Simulation summary

- the aqueous cleavage of the Si-N bond of Si(OH)F2-NHSiH3 (a cluster model of silicon nitride) by HF2⁻, 3 further explicit waters, etchant at 1 mol/L, associative path: PBE0-D3(BJ)/SMD//B3LYP-D4 (remark: this method missed its lab check; no saddle was found, so a constrained structure stands in for it; in ωB97M-V/SMD it lies below a neighboring minimum, so is no barrier from that side) free energy of the third transition state (Si-N bond breaking) with respect to the isolated reactants at 25 °C -5.1 kJ mol⁻¹
- aqueous cleavage of the Si-H bond of Si(AsH2)(SiH3)(OH)-H (a cluster model of silicon with arsenic) by F⁻, associative attack at 1 molar etchant, with 3 more water molecules included explicitly: ωB97M-V/C-PCM//B3LYP-D4 (remark: this method missed its lab check; in ωB97M-V/SMD it lies below a neighboring minimum, so is no barrier from that side) Gibbs free energy of TS3 (H transfer) relative to the separated reactants at 25 °C 61.6 kJ mol⁻¹
- OH⁻ attack with Si–N bond breaking at the Si(NH2)2-NH site of a Si(NH2)2NH(SiH2NH)2 ring cluster representing silicon nitride in aqueous medium, associative attack at 1 molar etchant, with 3 more water molecules included explicitly: PBE0-D3(BJ)/SMD//B3LYP-D4 (remark: this method missed its lab check; in ωB97M-V/SMD it lies below a neighboring minimum, so is no barrier from that side) Gibbs free energy of TS3 (H transfer) relative to the separated reactants at 25 °C 58.2 kJ mol⁻¹
- aqueous cleavage of the Zn-O bond of Zn(OH)(H2O)2-OSn(OH)3 (a cluster model of an oxide of In, Ga, Zn or Sn, such as IGZO or ITO) by HF with H3O⁺, reactants plus 3 explicit H2O, preformed etchant complex conc. 1 M, incoming group attaches to the metal first: LC-ωPBE-D3(BJ)/SMD//B3LYP-D4 (remark: this method missed its lab check; no saddle was found, so a constrained structure stands in for it; includes the metal's uptake of water; the metal may hold too few waters; forms with a further bridge, which can be much lower, were left out) free energy of the third transition state (Zn-O bond breaking) with respect to the isolated reactants at 25 °C -112.8 kJ mol⁻¹
- aqueous cleavage of the Si-N bond of Si(OH)3-N(SiH3)2 (a cluster model of silicon nitride) by NH2OH (by its O), associative attack at 1 molar etchant, with 3 more water molecules included explicitly: ωB97M-V/C-PCM//B3LYP-D4 (remark: this method missed its lab check; in ωB97M-V/SMD it lies below a neighboring minimum, so is no barrier from that side) free energy of the third transition state (Si-N bond breaking) with respect to the isolated reactants at 25 °C 56.7 kJ mol⁻¹
- Ga–P bond oxidation in Ga(OH)2(H2O)-PH2 (GaP cluster model) by aqueous H2O2, 3 extra explicit H2O, [etchant] = 1 M, multistep oxidation pathway: DLPNO-CCSD(T)/CBS//B3LYP-D4 plus ωB97M-V/SMD solvation (remark: this method missed its lab check; in ωB97M-V/SMD it lies below a neighboring minimum, so is no barrier from that side; includes the metal's uptake of water; the metal may hold too few waters) free energy of the third transition state (Ga-P bond breaking) with respect to the isolated reactants at 25 °C -309.8 kJ mol⁻¹
- breaking of the Si-O bond in a cluster model of SiO2, Si(OSiH3)(OH)2-OSiH3, on reaction with HF in the aqueous phase, associative attack at 1 molar etchant, with 6 more water molecules included explicitly: ωB97M-V/SMD//B3LYP-D4 (remark: this method missed its lab check; in ωB97M-V/SMD it lies below a neighboring minimum, so is no barrier from that side) free energy of the third transition state (Si-O bond breaking) with respect to the isolated reactants at 25 °C 38.0 kJ mol⁻¹
- aqueous cleavage of the Hf-N bond of Hf(NH2)3-NHHf(NH2)3 (a cluster model of a nitrogen-rich nitride of Hf) by H2O2 (keeping its O-O bond), with 3 extra explicit water molecules and 1 M etchant, route where the new group first attaches to the metal: PBE0-D3(BJ)/SMD//B3LYP-D4 (remark: this method missed its lab check; in ωB97M-V/SMD it lies below a neighboring minimum, so is no barrier from that side; includes the metal's uptake of water; the metal may hold too few waters; forms with a further bridge, which can be much lower, were left out) free energy of the third transition state (Hf-N bond breaking) with respect to the isolated reactants at 25 °C -418.5 kJ mol⁻¹
- aqueous Si(OH)3-CH2SiH3 + HF reaction (Si-C cleavage, SiC or SiCO cluster model), extra explicit H2O: 3, etchant: 1 mol/L, mechanism: dissociative: PBE0-D3(BJ)/SMD//B3LYP-D4 (remark: this method missed its lab check; no saddle was found, so a constrained structure stands in for it) ΔG of TS3 vs. separated reactants (Si-F bond forming, 3 H transfers, 25 °C) 140.0 kJ mol⁻¹
- oxidation of the Ge–H bond in GeF3-H by H2O2 in aqueous solution, 3 extra explicit H2O, [etchant] = 1 M, multistep oxidation pathway: ωB97M-V/SMD//B3LYP-D4 (remark: this method missed its lab check; probably too high, as this functional overestimates saddles with a long O-O bond) Gibbs energy of the third transition state relative to the separated reactants (H-O forms, Ge-H breaks and O-O breaks, 25 °C) 109.7 kJ/mol
- F⁻-facilitated Si–Si hydrolysis step in aqueous silicon etching (cluster model Si(SiH3)F2-SiH3), associative attack at 1 molar etchant, with 3 more water molecules included explicitly: ωB97M-V/C-PCM//B3LYP-D4 (remark: this method missed its lab check; in ωB97M-V/SMD it lies below a neighboring minimum, so is no barrier from that side) Gibbs free energy of TS3 (H transfer) relative to the separated reactants at 25 °C 30.7 kJ mol⁻¹
- aqueous cleavage of the Ge-Si bond of Ge(OSiH3)2(SiH3)-SiH3 (a cluster model of SiGe under its native oxide) by F⁻, associative attack at 1 molar etchant, with 3 more water molecules included explicitly: LC-ωPBE-D3(BJ)/SMD//B3LYP-D4 (remark: this method missed its lab check; in ωB97M-V/SMD it lies below a neighboring minimum, so is no barrier from that side) Gibbs free energy of TS3 (H transfer) relative to the separated reactants at 25 °C 141.0 kJ mol⁻¹
- aqueous etch step in which H2O, aided by ethylenediamine (en), breaks the Si-O bond of the SiO2 model cluster Si(OSiH3)F2-OSiH3, associative attack at 1 molar etchant, with 3 more water molecules included explicitly: r2SCAN-D4/SMD//B3LYP-D4 (remark: this method missed its lab check; in ωB97M-V/SMD it lies below a neighboring minimum, so is no barrier from that side) Gibbs free energy of TS3 (H transfer) relative to the separated reactants at 25 °C -30.3 kJ mol⁻¹
- the aqueous cleavage of the Si-O bond of SiF3-OSi(OH)3 (a cluster model of SiO2) by HF, 3 further explicit waters, etchant at 1 mol/L, associative path: LC-ωPBE-D3(BJ)/SMD//B3LYP-D4 (remark: this method missed its lab check; in ωB97M-V/SMD it lies below a neighboring minimum, so is no barrier from that side) Gibbs free energy of TS3 (H transfer) relative to the separated reactants at 25 °C 0.6 kJ mol⁻¹
- HF attack in aqueous solution that breaks the Si–Si bond of Si(OH)F-Si on a (100)-type edge of a ten-atom silicon cage passivated with hydrogen, associative attack at 1 molar etchant, with 3 more water molecules included explicitly: ωB97M-V/SMD//B3LYP-D4 (remark: this method missed its lab check; in ωB97M-V/SMD it lies below a neighboring minimum, so is no barrier from that side) G_rel of the 3rd TS (2 H transfers, T = 25 °C, separated reactants as reference) 40.4 kJ mol⁻¹
- the aqueous cleavage of the Si-N bond of Si(NHSiH3)2(OH)-NHSiH3 (a cluster model of silicon nitride) by H2SO4, 3 further explicit waters, etchant at 1 mol/L, its parts already together, associative path: ωB97M-V/C-PCM//B3LYP-D4 (remark: this method missed its lab check) free energy of the third transition state (Si-N bond breaking) with respect to the isolated reactants at 25 °C 0.4 kJ mol⁻¹, free energy of the product complex with respect to the isolated reactants at 25 °C -58.4 kJ mol⁻¹
- the aqueous cleavage of the Si-O bond of SiF3-OSi(OSiH3)3 (a cluster model of SiO2) by HF2⁻, 3 further explicit waters, etchant at 1 mol/L, associative path: r2SCAN-D4/SMD//B3LYP-D4 (remark: this method missed its lab check; in ωB97M-V/SMD it lies below a neighboring minimum, so is no barrier from that side) Gibbs free energy of TS3 (H transfer) relative to the separated reactants at 25 °C -54.2 kJ mol⁻¹
- reaction in water of the OH⁻ anion with the silicon nitride model compound Si(NH2)2F-NHSiH3 to break the Si–N bond, associative attack at 1 molar etchant, with 4 more water molecules included explicitly: r2SCAN-D4/SMD//B3LYP-D4 (remark: this method missed its lab check; in ωB97M-V/SMD it lies below a neighboring minimum, so is no barrier from that side) TS3 free energy vs. free reactants (H transfer with Si-N bond rupture, 25 °C) 11.2 kJ mol⁻¹
- H3PO4-mediated Si–N bond breaking with H3O⁺ participation in the Si(NH2)3-NH2 cluster model of SiN_x in aqueous media, 3 additional explicit water molecules, 1 M preassociated etchant, associative pathway: r2SCAN-D4/SMD//B3LYP-D4 (remark: this method missed its lab check) G(TS3, Si-O forming) − G(separated reactants) at 25 °C -99.9 kJ mol⁻¹, ΔG(INT4) vs. separated reactants (adduct, 25 °C) -151.9 kJ mol⁻¹, relative Gibbs energy of intermediate 5 (adduct, 25 °C, separated reactants = 0) -148.8 kJ mol⁻¹, G(Int6, adduct) − G(separated reactants) at 25 °C -200.8 kJ mol⁻¹, Gibbs free energy at 25 °C of the fifth transition structure (breaking Si–N bond) referenced to the infinitely separated reactants -136.9 kJ mol⁻¹, free energy of the product complex with respect to the isolated reactants at 25 °C -202.0 kJ mol⁻¹
- the aqueous cleavage of the Si-Si bond of Si(AsH2)(SiH3)(OH)-SiH3 (a cluster model of silicon with arsenic) by HF2⁻, 3 further explicit waters, etchant at 1 mol/L, associative path: ωB97M-V/SMD//B3LYP-D4 (remark: this method missed its lab check; in ωB97M-V/SMD it lies below a neighboring minimum, so is no barrier from that side) G_rel of the 3rd TS (3 H transfers, T = 25 °C, separated reactants as reference) 55.2 kJ mol⁻¹
- cleavage of the Si-N bond in SiH(OH)2-NHSiH3 (a Si3N4 model cluster) by aqueous F⁻, associative attack at 1 molar etchant, with 3 more water molecules included explicitly: ωB97M-V/SMD//B3LYP-D4 (remark: this method missed its lab check; in ωB97M-V/SMD it lies below a neighboring minimum, so is no barrier from that side) TS3 free energy vs. free reactants (H transfer with Si-N bond rupture, 25 °C) 48.5 kJ mol⁻¹
- aqueous cleavage of the Ge-H bond of GeH(GeH3)2-H (a cluster model of germanium) by water (helped by ethylenediamine), associative attack at 1 molar etchant, with 3 more water molecules included explicitly: PBE0-D3(BJ)/SMD//B3LYP-D4 (remark: this method missed its lab check; in ωB97M-V/SMD it lies below a neighboring minimum, so is no barrier from that side) Gibbs free energy of TS3 (H transfer) relative to the separated reactants at 25 °C 123.2 kJ mol⁻¹
- aqueous cleavage of the Ga-N bond of Ga(OH)2(H2O)-NHGa(OH)2(H2O) (a cluster model of GaN) by oxalic acid, with 3 extra explicit water molecules and 1 M etchant, route where the new group first attaches to the metal: LC-ωPBE-D3(BJ)/SMD//B3LYP-D4 (remark: this method missed its lab check; no saddle was found, so a constrained structure stands in for it; includes the metal's uptake of water; the metal may hold too few waters; forms with a further bridge, which can be much lower, were left out) free energy of the third transition state (Ga-N bond breaking) with respect to the isolated reactants at 25 °C 5.9 kJ mol⁻¹
- breaking of the Si-O bond in a cluster model of SiO2, Si(OH)3-OSi(OH)3, on reaction with H2SO4 in the aqueous phase, 3 additional explicit water molecules, 1 M preassociated etchant, associative pathway: LC-ωPBE-D3(BJ)/SMD//B3LYP-D4 (remark: this method missed its lab check; in ωB97M-V/SMD it lies below a neighboring minimum, so is no barrier from that side) free energy of the third transition state (Si-O bond breaking) with respect to the isolated reactants at 25 °C 59.1 kJ mol⁻¹